Relaxed structures from a DFT study of N on O's site next to N on O's site in SnO2 (P42/mnm)

They can include metastable forms, forms that only their symmetry keeps from distorting, and reference structures, such as a clean host or a free molecule. Many lattices were held, and may come from another functional. Learned potentials proposed many of the starting structures, and made any amorphous part.

A supercell with the defect (2 N, 78 O and 40 Sn atoms, charge -1, net moment 1 μB), relaxed in HSE06:
120
Lattice="9.5191 -4.7596 -6.4013 -4.7596 -9.5191 6.4013 -9.5191 4.7596 -6.4013" pbc="T T T"
O 0.842 -0.964 -11.162
O 1.482 -3.292 -9.617
O -1.486 -1.448 -9.596
O -3.306 1.456 -9.603
O -3.837 -5.681 -7.997
O -0.907 -3.818 -8.007
O 3.836 -3.84 -7.999
Sn -2.382 -2.377 -8
Sn 2.383 -2.371 -8.009
O -3.839 -0.928 -7.995
O 0.912 -0.921 -7.999
O -5.686 0.891 -8.018
N -3.286 -8.097 -6.402
O -1.441 -6.175 -6.402
O 3.294 -6.228 -6.402
Sn -4.76 -4.756 -6.402
Sn 4.748 -4.764 -6.402
Sn 0.011 -4.745 -6.402
O -3.294 -3.309 -6.402
O 1.466 -3.293 -6.402
O 6.205 -3.302 -6.402
O -6.213 -1.46 -6.402
O -1.459 -1.455 -6.402
Sn -4.769 0.016 -6.402
O -8.088 1.427 -6.402
O -3.304 1.466 -6.402
O -5.705 -8.603 -4.803
O 3.834 -8.603 -4.8
O -0.86 -8.533 -4.764
Sn 2.365 -7.153 -4.803
Sn -7.142 -7.146 -4.804
Sn -2.344 -7.122 -4.78
Sn 7.129 -7.148 -4.794
O -3.837 -5.681 -4.806
O 0.93 -5.671 -4.796
O 5.673 -5.688 -4.803
O -5.68 -3.837 -4.804
O -0.907 -3.818 -4.796
O 3.836 -3.84 -4.804
Sn -7.135 -2.371 -4.802
Sn -2.382 -2.377 -4.803
Sn 2.383 -2.371 -4.794
O -8.606 -0.932 -4.798
O -3.839 -0.928 -4.809
O 0.912 -0.921 -4.804
O -5.686 0.892 -4.786
Sn -7.112 2.421 -4.832
O -1.449 -10.958 -3.176
Sn -4.772 -9.509 -3.199
Sn 0.01 -9.515 -3.195
Sn 4.756 -9.525 -3.198
O -3.299 -8.055 -3.183
O 1.473 -8.062 -3.186
O 6.209 -8.067 -3.195
O -6.206 -6.229 -3.209
O -1.46 -6.185 -3.186
O 3.305 -6.229 -3.21
Sn -9.509 -4.755 -3.207
Sn -4.763 -4.765 -3.204
Sn 4.757 -4.766 -3.2
Sn 0.019 -4.737 -3.195
O -8.046 -3.302 -3.216
O -3.31 -3.308 -3.207
O 1.482 -3.292 -3.186
O -6.214 -1.469 -3.192
O -10.979 -1.425 -3.216
O -1.486 -1.448 -3.208
Sn -9.5 0.023 -3.207
Sn -4.762 -0.007 -3.202
O -3.306 1.456 -3.2
Sn 2.377 -11.906 -1.598
O 0.934 -10.437 -1.592
O -5.69 -8.594 -1.596
O -0.909 -8.582 -1.592
O 3.839 -8.596 -1.598
Sn -7.145 -7.133 -1.604
Sn -2.377 -7.134 -1.597
Sn 2.384 -7.131 -1.6
O -8.552 -5.655 -1.629
O -3.84 -5.68 -1.599
O 0.913 -5.691 -1.604
O -10.38 -3.773 -1.638
O -5.685 -3.843 -1.603
O -0.936 -3.839 -1.605
Sn -11.863 -2.362 -1.622
Sn -7.154 -2.393 -1.599
Sn -2.391 -2.388 -1.608
Sn 2.408 -2.339 -1.57
O 0.843 -0.963 -1.641
O -8.589 -0.911 -1.605
O -3.846 -0.928 -1.599
O -1.458 -10.969 0
O 3.311 -10.985 0
Sn -4.76 -9.517 0
Sn 0.004 -9.514 0
O -3.302 -8.058 0
O 1.467 -8.059 0
O -6.21 -6.225 0
O -1.462 -6.206 0
N -11.028 -6.146 0
Sn -9.549 -4.791 0
Sn -4.766 -4.762 0
Sn 0.002 -4.752 0
O -8.07 -3.316 0
O -3.313 -3.306 0
O -1.491 -1.47 0
Sn -0.018 -0.057 0
O 0.934 -10.437 1.591
O -5.69 -8.594 1.595
O -0.909 -8.582 1.592
Sn -7.145 -7.133 1.603
Sn -2.377 -7.134 1.596
O -8.552 -5.655 1.628
O -3.84 -5.68 1.599
O -0.936 -3.839 1.605
O -1.449 -10.958 3.175
Sn -4.772 -9.509 3.198
O -3.299 -8.055 3.182
O -6.206 -6.229 3.208
O -5.705 -8.603 4.802
